Calculated properties

Task: estimate the LAK on r2SCAN geometries result for an O atom (bonded to 2 In, 1 Ga and 1 Zn; 3.90 Å from the defect) at an O vacancy holding one H (charge -1; as H on metal; the missing O was bonded to 2 In and 1 Ga; nearest metals In at 1.9 Å, In at 2.1 Å, Ga at 2.9 Å, In at 3.1 Å and Ga at 3.2 Å) in amorphous oxide with a metal composition of In:Ga:Zn = 4:2:3 (remark: such values missed their lab check; a learned potential made the glass; it may ionize in a larger cell; metals trap two of the electrons, and in HSE06 such forms are almost never as stable as charge +1; includes a lasting rearrangement of the glass).
Answer: oxygen-17 quadrupolar coupling C_Q 2.27 MHz

Task: estimate the DFT (PBEsol) result for the band of the bend of SiH bonded to three Si (2 modes per cell) at the reacting site after the step SiH3* → SiH* + H2(g) (at two bonded surface atoms (Ge-SiH3 and Ge-H)) on otherwise H-covered Si(110) (1.3 nm² cell) (remark: the product may have lower forms).
Answer: harmonic freq. (intensity-weighted avg.) 587 cm-1

Task: estimate the LAK on r2SCAN geometries result for an O atom (bonded to 2 Ga and 1 Zn; 2.64 Å from the defect) at an O vacancy (charge +2; the missing O was bonded to 1 In, 1 Ga and 1 Zn; nearest metals Zn at 1.9 Å, In at 2.2 Å, Ga at 2.5 Å, Ga at 3.2 Å and Ga at 3.3 Å) in amorphous InGaZnO4 of low density (4.75 g/cm³) (remark: such values missed their lab check; a learned potential made the glass).
Answer: oxygen-17 quadrupolar coupling C_Q 5.04 MHz

Task: estimate the r2SCAN + Boltzmann transport result for CaCu5-type SrCu5 (remark: this method missed its lab check).
Answer: electron-phonon resistivity at 673 K along [100] 30.7 micro-ohm cm, phonon-limited electrical resistivity along c at 673 K 15.5 micro-ohm cm and orientationally averaged phonon-limited resistivity at 673 K 23.1 micro-ohm cm

Q: What does HSE06 hybrid DFT give for monoclinic (P21/c) HfO2:Zr, 25% cation substitution, dopants in successive adjacent cation planes perpendicular to the polar phase's c direction (unstrained Hf24Zr8O64 supercell) (remark: not checked against measurements)?
A: The average ion-clamped dielectric constant ε_∞ is 4.33.

Task: estimate the ωB97M-V/SMD//B3LYP-D4 result for the intermediate in the aqueous cleavage of the Si-N bond of Si(OH)2-NH in the ring Si(OH)2NH(SiH2NH) (a cluster model of silicon nitride) by HF2⁻ (3 further explicit waters, etchant at 1 mol/L, associative path; at this point: adduct).
Answer: WBI of the Si–N bond to the leaving group 0.27, IAO charge on the central Si atom 1.88 e, IAO atomic charge on the departing N atom -0.99 e and Wiberg bond order (WBO) of the new silicon–fluorine bond 0.54

Q: What does HSE06 on r2SCAN geometries give for an O atom (bonded to 1 Ga and 3 Zn; to 1 In, 1 Ga and 1 Zn without the defect; 2.18 Å from the defect) at an O vacancy (charge +2; the missing O was bonded to 2 Ga and 1 Zn; nearest metals Zn at 1.9 Å, Ga at 2.2 Å, Zn at 2.5 Å, Zn at 2.6 Å and Ga at 2.9 Å) in amorphous oxide with a metal composition of In:Ga:Zn = 1:1:2 (remark: such values missed their lab check; a learned potential made the glass; includes a lasting rearrangement of the glass; the sign means little, as η is near 1)?
A: The oxygen-17 quadrupolar coupling C_Q is 3.44 MHz.

Q: What does r2SCAN meta-GGA give for the 12 O atoms (those within 4 Å of the defect) at an O vacancy (charge +2; the missing O was bonded to 2 In and 1 Zn; nearest metals In at 2.5 Å, In at 2.5 Å, Zn at 2.6 Å, Ga at 2.7 Å and Ga at 3.4 Å) in amorphous In-Ga-Zn oxide (In:Ga:Zn = 2:1:1) (remark: not checked against measurements; a learned potential made the glass; without the cell's charged background, about 0.2 eV higher per unit of positive charge)?
A: The initial-state ⟨E_B(defect) − E_B(no defect)⟩ for the O 1s level of the same atoms is 0.07 eV.

Task: estimate the optB88-vdW//r2SCAN+rVV10 result for the reaction MoCl5 → MoCl4* + Cl* at a full inhibitor layer of bis(dimethylamino)dimethylsilane (bound by SiMe2(NMe2)2 → SiC4H12N* + C2H6N*; 1.1 per nm²), less one molecule per cell, on pristine (100) surface of TiN (1.78 nm² periodic slab model) (remark: not checked against measurements).
Answer: apparent barrier (transition state vs. separated reactants) -5.41 eV, E_TS − E_IS, with the adsorbed state as initial state (IS) 0.75 eV, transition-state energy difference between the inhibited and uninhibited surfaces (inhibited − uninhibited, each at its best site) -0.34 eV and reaction energy before product desorption, relative to the separated reactants -6.47 eV

Q: What does harmonic transition-state theory on r2SCAN+rVV10//rev-vdW-DF2 give for the reaction Rh(acac)3* → Rh(CH3C(O)CHC(CH2)O)(acac)2* + H* on Rh(111) precovered with 1.3 acac per nm² (1.57 nm² cell, acac: acetylacetonate) (remark: the same calculation in rev-vdW-DF2 missed its lab check on clean surfaces' barriers; any barrier to entering the layer is left out; the slab's lower magnetic state isn't used; may be too fast, as any rise to the separated fragments isn't counted)?
A: The log10 of the reactive sticking probability at 300 °C, assuming no blocking by the layer is 0.0.

Task: estimate the optB88-vdW//r2SCAN+rVV10 result for the reaction [C4H7O]* + HfI4 → I* + [C4H7O]HfI3* at a full inhibitor layer of butanal (bound by butanal → C4H7O* + ½ H2; 3.8 per nm²) on bare Ru(0001) (1.57 nm² cell) (remark: not checked against measurements; from a constrained structure, not a true saddle; the top may be a constrained point on the way into the layer).
Answer: apparent barrier (transition state vs. separated reactants) -0.41 eV

Q: What does PBE0-D3(BJ) give for the gas-phase reaction Zr(OiPr)4 → Zr(OH)(OiPr)3 + propene (remark: not checked against measurements)?
A: The enthalpy of activation at 298 K (one step) is 262.8 kJ mol⁻¹ and the activation entropy ΔS‡ at T = 298 K and p = 1 bar for a single step is 3 J/(mol K).

Task: estimate the binary-encounter-Bethe (BEB) theory on Hartree-Fock orbitals with an ωB97M-V threshold result for gaseous ZnEt(NHtBu) (name: (tert-butylamido)(ethyl)zinc) (remark: not checked against measurements).
Answer: Maxwellian electron-impact ionization rate coefficient at T_e = 2 eV 6.5e-16 m³/s, Maxwellian electron-impact ionization rate coefficient at T_e = 3 eV 4.5e-15 m³/s, Maxwellian electron-impact ionization rate coefficient at T_e = 5 eV 2.7e-14 m³/s and Maxwellian electron-impact ionization rate coefficient at T_e = 10 eV 1.4e-13 m³/s

Q: What does PBEsol+SOC + Landauer transport give for the asymmetric 33.6° grain boundary (-2 -13 5)/(-3 -3 2) (Σ33) in bcc Ta (remark: the same calculation in r2SCAN missed its lab check; a lower structure may exist; a form of nearly equal energy has another resistance)?
A: The specific resistance is 1.32 fΩ m², the average electron reflection coefficient, incident from the (-2 -13 5) grain is 70.3 %, the average electron reflection coefficient, incident from the (-3 -3 2) grain is 69.8 % and the G/A (Landauer) is 0.5298 ×10¹⁵ S/m².

Q: What does transition-state theory on HSE06-D3(BJ)//r2SCAN+rVV10 give for TaCl5 adsorbed on amorphous SiO2 with 4.1 OH per nm² (1.45 nm² cell, gas at 10 Pa) (remark: not checked against measurements; one patch of a glass that a learned potential made; the slab has a lower form)?
A: The log10 θ_eq of the intact molecule at 250 °C, neglecting reactions is -2.6.

Task: estimate the r2SCAN+rVV10+SOC result for Sn replacing B next to a vacant N site in a free-standing h-BN monolayer (remark: such values missed their lab check).
Answer: ε(+/0) − E_v -0.07 eV, CTL (+1/0) w.r.t. vacuum -6.11 eV, ε(0/-) − E_v 4.05 eV and CTL (0/-1) w.r.t. vacuum -1.99 eV

Q: What does rev-vdW-DF2 give for the Si_Ir defect 4.4 Å below the Ir(111) surface?
A: The perpendicular height of silicon measured from the outermost atoms of the clean surface is -4.42 Å, the Si off-centering distance is 0.02 Å, the nearest Si–Ir separation is 2.71 Å, the QTAIM charge of Si is 0.92 e and the largest shift in a host atom's position is 0.02 Å.

Task: estimate the ωB97M-V/C-PCM//B3LYP-D4 result for Si–C bond cleavage in the SiC or SiCO cluster model Si(OH)3-C(SiH3)3 by F⁻ in aqueous solution (associative pathway, 3 additional explicit waters, etchant concentration 1 mol/L) (remark: this method missed its lab check; the change with temperature is unreliable).
Answer: per-bond log10 TST rate (rate in s⁻¹) for 1 M etchant at T = 80 °C 1.5

Task: estimate the RPBE//rev-vdW-DF2 result for the cubic trimolybdenum silicide (111) surface (Pm-3n, cubic) (outer planes as cut: Si/Mo3/Si/Mo3 at depths of 0.0/0.7/1.4/2.1 Å) (remark: not checked against measurements).
Answer: WF 4.20 eV

Q: What does HSE06 on r2SCAN+rVV10 geometries give for a free-standing (001) film of 6 cation layers cut from θ (C2/m) Al2O3 (indexed on a 11.8 × 2.9 × 5.6 Å cell, at -2% biaxial strain, bare) (remark: not checked against measurements)?
A: The γ_surf (mean of both faces, relative to the equally strained crystal) is 2.18 J m⁻², the energy relative to the bulk α (corundum, R-3c) phase without strain is 447.4 meV per cation, the energy of the equally strained crystal that it was cut from relative to the bulk α (corundum, R-3c) phase without strain is 74.4 meV per cation and the abs. face-to-face vacuum-level offset is 0.00 eV.

Q: What does r2SCAN meta-GGA give for a Ga atom (bonded to 4 O; 3.86 Å from the defect) at interstitial H (charge -1; as a hydroxyl; nearest metals Ga at 2.3 Å, Zn at 2.5 Å, Ga at 2.8 Å, Zn at 2.8 Å and Ga at 2.9 Å) in amorphous oxide with a metal composition of In:Ga:Zn = 1:3:2 (remark: such values missed their lab check; a learned potential made the glass; metals trap two of the electrons, and in HSE06 such forms are almost never as stable as charge +1)?
A: The nuclear quadrupole coupling constant C_Q of ⁷¹Ga is 15.5 MHz and the η_Q is 0.80.

Q: What does detailed balance with unit sticking on optB88-vdW//rev-vdW-DF2 give for CH3Cl adsorbed on Si-terminated MnP-type RhSi(011) (axes b < a < c) (remark: the same calculation in rev-vdW-DF2 missed its lab check on binding energies)?
A: The log10(k_d/s⁻¹) for desorption at 200 °C is 10.2, the log10(k_d/s⁻¹) for desorption at 300 °C is 10.9 and the log10(k_d/s⁻¹) for desorption at 400 °C is 11.3.

Task: estimate the transition-state theory on r2SCAN+rVV10 result for the reaction C5H9O2* + H2 → tBuCOOH + H* at a full inhibitor layer of pivalic acid (bound by tBuCOOH → C5H9O2* + ½ H2; 3.4 per nm²) on clean (111) facet of Cu (at a gas pressure of 10 Pa, in a 1.48 nm² simulation cell) (remark: this method missed its lab check on layers' densities and losses).
Answer: log₁₀ of the net reaction rate per surface site (s⁻¹) at 150 °C, side reactions ignored -3.1, log₁₀ of the net reaction rate per surface site (s⁻¹) at 250 °C, side reactions ignored -2.1, log₁₀ of the net reaction rate per surface site (s⁻¹) at 350 °C, side reactions ignored -1.3 and log₁₀ of the net reaction rate per surface site (s⁻¹) at 450 °C, side reactions ignored -0.8

Task: estimate the optB88-vdW//rev-vdW-DF2 result for Hf(N(CH3)2)(NH)* → Hf(NH)* + N(CH3)2* on HfN(100) (mixed Hf/N termination) (remark: this method puts whole depositions too far uphill; the program warned about an electronic state).
Answer: energy of reaction with all species adsorbed separately 1.05 eV

Q: What does optB88-vdW//rev-vdW-DF2 give for dissociation of adsorbed CH3CCH into CH2CCH* and H* on Si-terminated NiSi2(111) (remark: not checked against measurements)?
A: The energy of reaction with all species adsorbed separately is 0.35 eV.

Q: What does r2SCAN meta-GGA give for interstitial N at the Σ5 (210)[001] symmetric tilt grain boundary in CsCl-type RuAl (one solute atom per 1.19 nm²) (remark: not checked against measurements; the host has moments that may be an artifact)?
A: The free-surface minus interface segregation energy per solute atom (Rice-Wang, negative = embrittling), with the most stable site on either fracture surface is -1.08 eV, the work of separation with solute minus that without, per area (solute at the most stable site of either fracture surface) is -0.14 J m⁻² and the surface segregation energy from an interstitial site in bulk RuAl, solute at its most stable site on either fracture surface (negative if bound) is -1.21 eV.

Task: estimate the RPA+rSE@PBEsol//r2SCAN+rVV10 result for H2S adsorbate on monoclinic HfO2(001) bearing 7.6 bridging F per nm² from fluorination (undissociated, 0.95 molecules/nm²) (remark: not checked against measurements; one of several forms of this termination; the surface is metastable, as it has a lower form).
Answer: E_slab+ads − E_slab − E_ads,free -0.93 eV

Task: estimate the HSEsol result for a zinc–oxygen divacancy (V(Zn)–V(O)) in zinc oxide (most stable configuration of each charge state) (remark: not checked against measurements).
Answer: ε(+/0) − E_v 0.38 eV, ∂(ε(+1/0) − E_VBM)/∂P -14 meV/GPa and shift per unit pressure of the (+1/0) trap depth measured from the conduction band edge, E_C − E_T 29 meV/GPa

Q: What does r2SCAN-D4//ωB97X-D3(BJ) give for the gas-phase electron-impact dissociative ionization e + SbFCl → SbF⁺ + Cl + 2e (remark: not checked against measurements)?
A: The thermochemical onset at 0 K is 12.13 eV.

Task: estimate the PBEsol on r2SCAN+rVV10 geometries result for a freestanding Hf0.5Zr0.5O2 membrane with (111) faces and 5 cation layers, derived from the polar oIII polymorph (Pca2_1) (polarized along c, alternating planes of hafnium and zirconium, F⁻ attached to the positive face and fluorine substituted for oxygen on the negative face, 2 of each per 45 Å²) (remark: not checked against measurements; includes the effect of the field from its faces' net charge; it may have no barrier to the lower form; only metastable).
Answer: surface excess energy per unit area, averaged over the top and bottom surfaces and referenced to the crystal and free HF and H2O at 0 K 0.489 J m⁻², energy with respect to the bulk monoclinic (P21/c) phase and isolated HF and H2O molecules at 0 K 193.7 meV per cation and reaction energy per pair of surface charges added to the bare film, consuming HF and releasing H2O (negative = favorable) -2.441 eV

Task: estimate the RPBE//rev-vdW-DF2 result for Pt(CH3)2(ad) + H(ad) → Pt(CH3)(ad) + CH4(ad) on PtSi(011) (Si termination, b < a < c) (remark: a pose with a barely broken bond is lower; a much lower path may exist).
Answer: energy barrier measured from the isolated adsorbed reactants 1.34 eV

Q: What does PBE0-D3(BJ) give for the gas-phase reaction Al(nPr)Cl2 → AlHCl2 + propene (remark: the same calculation in ωB97M-V missed its lab check; the saddle lies below the separated products)?
A: The enthalpy of activation at 298 K (one step) is 129.1 kJ mol⁻¹ and the activation entropy ΔS‡ at T = 298 K and p = 1 bar for a single step is -18 J/(mol K).